Simulation summary

HCHO on CH2CHCHCH2/Mo(110) at a precoverage of 1.8 CH2CHCHCH2/nm², surface cell area 1.12 nm² by rev-vdW-DF2 (remark: the layer has a lower arrangement that the search missed) -> net Bader charge of the adsorbate -1.01 e, adsorption-induced work function change -0.08 eV, wavenumber of the stiffest harmonic adsorbate mode 2917 cm⁻¹
Mo(N(CH3)2)3 adsorbed on Si-terminated tetragonal MoSi2(112) precovered with 1.2 N(CH3)2 per nm², surface cell area 1.65 nm² by rev-vdW-DF2 -> net Bader charge of the adsorbate -1.59 e, adsorption-induced work function change -0.61 eV, wavenumber of the stiffest harmonic adsorbate mode 3035 cm⁻¹